Simulation summary

HSE06 on r2SCAN geometries run on amorphous InGaZnO4, O atom (bonded to 1 In and 2 Ga; 2.71 Å from the defect) at an O vacancy holding one H (charge +1; as H on metal; the missing O was bonded to 1 In, 2 Ga and 1 Zn; nearest metals Ga at 1.9 Å, Zn at 2.1 Å, In at 2.3 Å, Ga at 2.5 Å and Ga at 2.9 Å) (remark: such values missed their lab check; a learned potential made the glass) finished: ¹⁷O NMR quadrupolar coupling parameter C_Q = 5.68 MHz